Simulation summary

hydrogen-covered silicon (111) surface, neutral Pb atom on Si's site, slab model with a 1.15 nm² lateral cell by RPBE//r2SCAN+rVV10 (remark: r2SCAN+rVV10 missed its lab check) → E_seg, L8 → L1 (negative if favorable) 0.13 eV, energy change on moving the substituent from the eighth atomic layer to the second (negative if favourable) -0.07 eV, E_seg, L8 → L3 (negative if favorable) -0.14 eV, segregation energy from layer 8 to layer 4, negative if favorable -0.03 eV